Simulation summary

PbGeSi (P-1, triclinic) by r²SCAN → volume per atom 27.1 Å³ per atom
Ag2ZnSnS4 (I-42m), +1.5% biaxial strain in the (001) plane by CAM-B3LYP → volume per atom 23.8 Å³ per atom
Rb2CsRhF6 (Fm-3m, cubic) by B1WC → calculated smallest direct gap 4.389 eV
Zr2PdAl3 (R-3m), +3% uniaxial strain along [1-100] by EAM (force field) (remark: doubtful: it relaxed to a cell whose proportions differ from the given one's by over 8%) → volume per atom 18.5 Å³ per atom
SrAgO2 (P4/mmm), -0.8% uniaxial strain along [001] by BEEF-vdW → volume per atom 15.6 Å³ per atom
ZnCdGa4O8 (C2/m, monoclinic), under +1.2% shear between [001] and [010] by evGW0@r2SCAN → calculated bandgap 2.98 eV
ScGaAlN3 (I4mm, tetragonal), under biaxial strain of +3% in the (110) plane by HSE06 → calculated smallest direct gap 2.033 eV, E_strain 20.26 meV per atom, average in-plane normal stress (+ tensile, − compressive) 10.30 GPa
BaSiP2O8 (C2/m) by PBEsol → volume per atom 12.4 Å³ per atom